Compound & System & Method & Remark & out-of-plane IR intensity per cell [km/mol] \\
\hline
amorphous SiO2 with 4.1 OH per nm² & band of the antisymmetric C-H stretch of CH3 bonded to N (mixed with the symmetric C-H stretch of CH3 bonded to C; the lower in wavenumber of 2 such; one mode per cell) at the reacting site after the step O-H* + (O)2Hf(NEtMe)2* → (O)3Hf(NEtMe)* + HNEtMe (earlier: Hf(NEtMe)4 binds at O-H and loses NEtMe as HNEtMe, then the grafted group loses NEtMe as HNEtMe to another O-H), 1.5 nm² cell & r2SCAN+rVV10 & not checked against measurements; one small patch, and a learned potential made the glass; the product may have lower forms & 0.5 \\
Ru(0001) surface with a (2×2) overlayer of O in hcp hollows at 0.25 ML coverage & band of the antisymmetric C-H stretch of CH3 bonded to In (4 modes per cell) at the reacting site after the step InMe3 → InMe2* + Me*, slab model with a cell area of 1.0 nm² & PBEsol & not checked against measurements; another conformer than in r2SCAN+rVV10; the product may have lower forms & 0.6 \\
β-Si$_3$N$_4$(0001) with surface densities of 6.0 nm⁻² for OH and 6.0 nm⁻² for NH & band of the Si-O stretch of OH bonded to Si (2 modes per cell) at the reacting site before the step O-H* + SiMe3(NMe2) → O-SiMe3* + HNMe2, slab model with a cell area of 1.5 nm² & rev-vdW-DF2 & not checked against measurements & 80 \\
amorphous InGaZnO$_4$ with a surface OH density of 6.9 nm⁻² & band of the Ga-O stretch of O bonded to Ga and Si (mixed with the Si-O stretch of O bonded to Ga and Si; one mode per cell) at the reacting site before the step O-H* + O-SiH3* → (O)2SiH2* + H2 (earlier: SiH3(NiPr2) binds at O-H and loses NiPr2 as HNiPr2), slab model with a cell area of 1.2 nm² & PBEsol & not checked against measurements; one small patch, and a learned potential made the glass & 2.5 \\
(2×1) reconstruction of clean Si(001) & band of the scissor of BH2 bonded to two Ge (one mode per cell) at the reacting site after the step BH3(g) → BH2* + H* (at the two atoms of one dimer (bare Ge and bare Ge)), slab model with a cell area of 2.4 nm² & r2SCAN+rVV10 & not checked against measurements; the product may have lower forms & 9.8 \\
bare Mo(110) & band of the umbrella of CH3 bonded to N (one mode per cell) at the reacting site after the step NMe2* → MeN=CH2* + H* (earlier: NMe2 is adsorbed alone), 1.1 nm² cell & r2SCAN+rVV10 & not checked against measurements; the product may have lower forms & 0.1 \\